Calculated properties

SbH⁺ + Br + 2e⁻ channel in electron ionization of gaseous SbHBr; PBE0-D3(BJ)//ωB97X-D3(BJ) (remark: not checked against measurements); thermochemical threshold energy at 0 K 11.40 eV
OZn, indium at the zinc position, lowest formation energy configuration for each q; DD-r2SCAN (remark: not checked against measurements); relaxation volume (charge +1, Fermi level at the valence band top) 8.4 Å³; relaxation volume (charge +1, Fermi level at the conduction band bottom) 10.9 Å³; slope of the formation energy with tensile biaxial strain in the (001) plane (charge +1, Fermi level at the valence band top) -110 meV/%; slope of the formation energy with tensile strain under uniaxial stress along [100] (charge +1, Fermi level at the valence band top) -30 meV/%
the reactant complex of the gas-phase reaction Si(CH3)2(N(CH3)2)2 + SiH3NHSiH3 → Si(CH3)2(N(CH3)2)(N(SiH3)2) + HN(CH3)2, singlet; second reactant: a molecular model of an imide bridge; surface modeled: silicon nitride; PW6B95-D3(BJ)//ωB97X-D3(BJ) (remark: not checked against measurements); enthalpy at 298 K relative to the separated reactants -28.3 kJ/mol
gas-phase reaction ReCp(vtms)(CO)2 → ReCp(CO)2 + SiMe3(vinyl), vtms: vinyltrimethylsilane; a collision-limit estimate on CCSD(T)//PBE0-D3(BJ) (remark: not checked against measurements); log10 of an upper bound on the high-pressure rate constant in s⁻¹ (200 °C) -4.7; log10 of an upper bound on the high-pressure rate constant in s⁻¹ (300 °C) -0.4; log10 of an upper bound on the high-pressure rate constant in s⁻¹ (400 °C) 2.7